## GB diffusion of Si in the Σ5 (310)[001] symmetric tilt GB of fcc Cu
r²SCAN results
remark: this method missed its lab check
migration energy of the Si–vacancy pair on Cu sites along [001]: 0.72 eV
migration energy of the Si–vacancy pair on Cu sites along [1-30]: 0.99 eV
energy barrier for Si interstitial or interstitialcy migration along [001]: 0.47 eV
energy barrier for Si interstitial or interstitialcy migration along [1-30]: 1.02 eV